{"compound": "one V atom on a free-standing graphene membrane from which one C atom has been removed", "method": "r2SCAN+rVV10", "remark": "not checked against measurements; leaving the opening costs more", "ΔE‡ for passage through the sheet, relative to the landing site [eV]": 3.16}
{"compound": "the reaction cyclo[CCHCH2CH2CHCHCHCH]* → cyclo[CCHCH2CHCHCHCHCH]* + H* on Si-terminated IrSi(011) (axes b < a < c)", "method": "RPBE//rev-vdW-DF2", "Ea from the adsorbed reactant [eV]": 1.08}
{"compound": "an isolated pair of neutral Al and Nb atoms", "system": "lowest electronic state found, classical scattering by the repulsive part of the potential, by centre-of-mass energy", "method": "scalar-relativistic ωB97M-V", "remark": "not checked against measurements", "momentum-transfer cross section at 100 eV [Å²]": 3.77, "momentum-transfer cross section at 300 eV [Å²]": 2.18, "momentum-transfer cross section at 1000 eV [Å²]": 1.04, "momentum-transfer cross section at 3000 eV [Å²]": 0.494}
{"compound": "N_O defect in amorphous In₂O₃", "method": "r2SCAN meta-GGA", "remark": "a learned potential made the glass; not checked against measurements, and a related check on crystals missed", "standard deviation over sites of the Fermi level at which charge states +1 and -1 have equal formation energy [eV]": 0.24, "standard deviation σ of the site-resolved (+1/-1) charge-state transition levels referenced to the valence-band maximum [eV]": 0.28}